Computed values

| crystal | space group | case | method | remark | result |
|---|---|---|---|---|---|
| Dy-substituted rutile TiO₂ (8-f.u. supercell, 2 Dy_Ti, 1 oxygen vacancy) | - | stress-free Imm2 phase, lowest-energy configuration sampled | GGA-PBEsol | not checked against measurements; 4f levels left out | theoretical band gap 2.58 eV |
| monoclinic ZrO₂ | #14 | Ru_Zr, total magnetization (μB): 3 for q = +1, 2 for q = 0 | r²SCAN | such barriers missed their lab check, and real ones can be far lower | Marcus capture barrier (electron capture at charge +1) 1.32 eV |
| substitutional Ga on one Si site 4.5 Å below the Si-terminated IrSi(011) surface | - | c > a > b cell setting | rev-vdW-DF2 | this method missed its lab check on pure metals | substitution energy (Ga taken from gaseous GaH3 minus 3/2 H2, Si returned to solid Si) -0.61 eV |
| clean TiSi₂(001) with the C54 structure | - | reaction HfCl4 → HfCl4* (between the inhibitors) at a full inhibitor layer of (dimethylamino)trimethylsilane (bound by SiMe3(NMe2) → SiC3H9* + C2H6N*; 1.3 per nm²), cell footprint 1.57 nm², gas pressure set to 10 Pa | transition-state theory on r2SCAN+rVV10 | not checked against measurements; from a constrained structure, not a true saddle; the inhibitors move aside, over an unknown barrier; the slab has a lower form; the top may be a constrained point on the way into the layer; with estimated vibrations | Arrhenius activation energy of the reaction from the adsorbed state (250 °C) 0.06 eV; log10 of the prefactor of the reaction from the adsorbed state in s⁻¹ (250 °C) 13.5; log10 of the rate constant of the reaction from the adsorbed state in s⁻¹ (250 °C) 12.8; log10 of the reverse rate constant in s⁻¹ (250 °C) -3.1; log10 of the reaction probability per collision (250 °C) -0.1 |
| clean Si(001)-(2×1) surface with Ge as the topmost atomic layer | - | neutral Sn atom on Si's site, surface supercell of 2.36 nm² | r2SCAN+rVV10 | - | mean length of the Sn atom's bonds to the host (in the second atomic layer) 2.61 Å; mean length of the Sn atom's bonds to the host (in the third atomic layer (between the dimer rows)) 2.55 Å; mean length of the Sn atom's bonds to the host (in the third atomic layer (under a dimer row)) 2.77 Å; mean length of the Sn atom's bonds to the host (in the fourth atomic layer (between the dimer rows)) 2.55 Å; mean length of the Sn atom's bonds to the host (in the fourth atomic layer (under a dimer row)) 2.54 Å; mean length of the Sn atom's bonds to the host (in the sixth atomic layer) 2.53 Å |
| amorphous In-Ga-Zn oxide (In:Ga:Zn = 2:3:1) | - | O atom (bonded to 3 Ga at 1.80 to 1.90 Å), defect-free, quenched sample 1 | r²SCAN | such values missed their lab check; a learned potential made the glass | quadrupole coupling C_Q of ¹⁷O 5.14 MHz; field-gradient asymmetry η 0.56 |
| ordered In₀.₁₂₅Al₀.₈₇₅N | #8 | Znᵢ, ordered alloy, chemical potentials referenced to the elemental phases | HSE | a lower state may be missing; not checked against measurements | formation energy with Fermi level in mid gap 4.14 eV; most stable charge with Fermi level in mid gap 2 e; formation energy with Fermi level at valence band top (charge +2) -0.41 eV; formation energy with Fermi level at valence band top (charge 0) 7.12 eV |
| Cu(111) at zero adsorbate coverage | - | etch step HF(g) → F (on 3 Cu) + H (on 3 Cu) (HF breaking its H-F bond), cell area 0.88 nm² | transition-state theory on RPBE//r2SCAN+rVV10 | not checked against measurements | log10 of the rate of crossing the barrier in s⁻¹ (from the gas at 1 Torr, per free site, 25 °C) -13.1; log10 of the rate of crossing the barrier in s⁻¹ (from the gas at 1 Torr, per free site, 250 °C) -5.8; log10 of the rate of crossing the barrier in s⁻¹ (from the gas at 1 Torr, per free site, 600 °C) -1.8 |